Calculated properties

crystal & symmetry & case & theory & remark & result \\
\hline
ZnFeLa2C & P4/mmm, tetragonal & - & DFT-PBEsol & - & unit-cell parameter a 5.259 Å; unit-cell edge length c 3.643 Å \\
TaNb2Co9 & P4/mmm & neutral Nb vacancy, 48-atom cell, from the pure elements & PET-OMat-S (machine-learned potential) & - & ΔE_f 3.78 eV \\
Zn4RuSc2 & P4/nmm, tetragonal & - & rVV10 & - & density of states N(E) averaged over approximately E_F ± 0.4 eV 0.313 states/eV per atom \\
Ir6WNb & P-6m2, hexagonal & neutral H interstitial (H_i), 24-atom cell, μ_i = μ_i(pure element) & SG4 & doubtful: it includes the strain energy of another functional's geometry & ΔE_f 0.62 eV \\